DFT results

r2SCAN+rVV10 predicts that the Sr-Pt-Bi compound Sr₃PtBi₃ in C2/m, monoclinic has a N(EF) including spin-orbit coupling of 0.49 per eV per atom.

r2SCAN+rVV10 gives KDy(C₂O₄)(SO₄)·H₂O in P2₁/c, monoclinic an elastic constant C11 of 102 GPa, an elastic constant C12 of 47.2 GPa, an elastic constant C13 of 41.5 GPa, an elastic constant C22 of 82.8 GPa, an elastic constant C23 of 44.3 GPa and an elastic constant C33 of 68.9 GPa.